Calculated properties

Compound & Symmetry & Case & Method & Remark & G_VRH [GPa] & Poisson's ratio (Voigt–Reuss–Hill average) & Longitudinal sound velocity vl (polycrystalline) [km s⁻¹] & vt (polycrystal) [km s⁻¹] & Elastic Debye temperature θD [K] \\
\hline
ScPt3Ge & P4mm & at the lattice parameters of YPt3Ge & PBEsol & doubtful & 35.46 & 0.373 & 3.702 & 1.668 & 212.5 \\